DFT results

W3Si2 (space group P4/mbm), -1% biaxial strain in the (001) plane | hybrid DFT (HSE06) (remark: doubtful) | density of states within about 0.2 eV of the Fermi level: 0.349 states/eV per atom
tetragonal Mn$_{2}$FePt$_{2}$CoAl$_{2}$ (space group P$\bar{4}$m2) | PET-OMat-S (machine-learned potential) | energy of formation: -0.51 eV per atom
tetragonal Zr$_{3}$Pd$_{4}$As$_{4}$ (space group I$\bar{4}$2m) | PET-MAD-S 1.6 (machine-learned potential) | energy of formation: -0.81 eV per atom
tetragonal Pb$_{4}$Se$_{3}$Te (space group P4mm) | rev-vdW-DF2 | calculated smallest direct gap: 0.248 eV